Simulation summary

Within r²SCAN+rVV10, Ge(100)-(2×1) with one OH and one H on each dimer (OH all on the same side of the row) and adsorbed HBr (coverage 0.78 per nm², intact) (remark: at best metastable, as a reacted form is lower in r2SCAN+rVV10) is found to have a net Bader charge on the adsorbate of 0.00 e and a vacuum level shift on adsorption of 0.08 eV.

Within rev-vdW-DF2, CH2C(O)O(ads) on Ru(0001) is found to have a net Bader charge on the adsorbate of -0.88 e, a work function change on adsorption (one adsorbate per 1.02 nm²) of 0.00 eV and a highest harmonic wavenumber of the adsorbate of 3077 cm-1.

Within r²SCAN+rVV10, TiBr4 adsorbed on α-quartz SiO2(0001) with 9.7 geminal silanols per nm² (coverage 0.70 per nm², intact) is found to have a net Bader charge on the adsorbate of 0.01 e and a vacuum level shift on adsorption of 0.30 eV.

Within r²SCAN+rVV10, Zr(NEtMe)4 adsorbed on bare Cu2O(111) (coverage 0.81 per nm², intact) (remark: the surface is metastable, as it has a lower form) is found to have a net Bader charge on the adsorbate of 0.20 e and a vacuum level shift on adsorption of -1.15 eV.

Within rev-vdW-DF2, the Al-terminated Al3Ta(110) surface with adsorbed Al(N(CH3)2)F is found to have a net Bader charge on the adsorbate of -0.34 e, a work function change on adsorption (one adsorbate per 1.4 nm²) of -0.13 eV and a highest harmonic wavenumber of the adsorbate of 2976 cm-1.

SiMe3(OH) adsorbed on amorphous HfO2 with 6.7 OH per nm² (coverage 0.84 per nm², intact) was studied in r²SCAN+rVV10 (remark: one small patch, and a learned potential made the glass), where its net Bader charge on the adsorbate equals -0.01 e and its vacuum level shift on adsorption equals -0.33 eV.

SiH(NMe2)3 adsorbed on bare θ-TaN(0001), ending in Ta (coverage 1.12 per nm², intact) was studied in r²SCAN+rVV10 (remark: the surface is metastable, as it has a lower form; at best metastable, as a reacted form is lower in r2SCAN+rVV10), where its net Bader charge on the adsorbate equals -0.94 e and its work function change on adsorption equals -1.86 eV.

iPrOH adsorbed on amorphous Al2O3 with 7.2 OH per nm² (coverage 0.90 per nm², intact) was studied in r²SCAN+rVV10 (remark: one small patch, and a learned potential made the glass; the surface is metastable, as it has a lower form), where its net Bader charge on the adsorbate equals 0.00 e and its vacuum level shift on adsorption equals -0.76 eV.